Computed values

hexagonal NbIr3 in P63/mmc | r²SCAN | quadrupole coupling size (Ir) 205 MHz | highest NQR line (Ir) 107 MHz
monoclinic C17H16N4 in Pc | r²SCAN+rVV10 shifted to the HSE06 gap | direct absorption at 589 nm 61 per μm | efficiency of an ideal solar cell 0.5 μm thick by direct absorption 13.2 %
monoclinic ZnNiP4O12 in C2/c, at 600 kelvin | r²SCAN+U | lattice thermal conductivity within one 100 nm grain (a) 1.3 W/(m K) | lattice thermal conductivity within one 100 nm grain (b) 1.5 W/(m K) | lattice thermal conductivity within one 100 nm grain (c) 1.3 W/(m K)
AgOCN in P21/m | r²SCAN+rVV10 | vibrational free energy (50 K) 91 meV/atom | vibrational free energy (100 K) 86 meV/atom | vibrational free energy (200 K) 68 meV/atom | vibrational free energy (298 K) 42 meV/atom | vibrational free energy (600 K) -72 meV/atom | vibrational free energy (1000 K) -273 meV/atom
hexagonal LaPdP in P63/mmc, conduction-band electrons | r²SCAN + SOC (remark: The undoped crystal's own electrons and holes change the coefficient by 10 μV/K or more up to 10²¹ per cm³ at 300 K, up to 10²¹ at 600 K and up to 10²¹ at 900 K, and the second set's often at heavier doping and lower temperature too. Those values hang on the overlap, and on giving electrons and holes the same relaxation time. r2SCAN can close a real gap. HSE06 gives these bands no gap) | Seebeck coefficient at 900 K (doping 1e+18 per cm³) -6 μV/K | Seebeck coefficient at 900 K (doping 1e+20 per cm³) -9 μV/K
Ge3Si13 in P1 | r²SCAN + SOC (remark: The undoped crystal's own electrons and holes change the coefficient by 10 μV/K or more up to 10¹⁹ per cm³ at 900 K, and the second set's often at heavier doping and lower temperature too. Those values hang on the gap, and on giving electrons and holes the same relaxation time. r2SCAN usually makes a gap too narrow. HSE06 gives these bands a gap of 1.06 eV) | undoped Seebeck coefficient with scattering by density of states (900 K) 83 μV/K
tetragonal Ba4Pt2Au in I-42d, 197Au Mössbauer parameters | r²SCAN | quadrupole splitting (Au) -1.14 mm/s | field gradient Vzz (Au) -10.8 ×10²¹ V/m² | field gradient's asymmetry (Au) 0.00
Lu3Al5O12 in Ia-3d, interstitial Lu, in the growth that favours it most | r²SCAN with HSE06 band edges (remark: further charges may be stable) | formation energy with Fermi level at valence band top (charge +2) -0.86 eV
tetragonal NiPd6Pt in P4/mmm | r²SCAN | field gradient Vzz (Pt) -3.38 ×10²¹ V/m² | field gradient's asymmetry (Pt) 0.00
monoclinic Ni2GeSi in P21/m, neutral Si-site vacancy (VSi), Si-rich | r²SCAN (remark: ends as Ge on Si's site, 4.6 Å from a vacancy of Ge) | defect formation energy 1.8 eV
Y5Ir2Sb in I4/mcm, 193Ir Mössbauer spectrum | r²SCAN | quadrupole splitting (Ir) -1.68 mm/s | field gradient Vzz (Ir) -9.88 ×10²¹ V/m² | field gradient's asymmetry (Ir) 0.80
rhombohedral barium titanate in R3m, La incorporated on the Ba sublattice (LaBa), growth conditions most conducive to defect formation | r²SCAN with HSE06 band edges (remark: further charges may be stable) | formation energy with Fermi level in mid gap -1.40 eV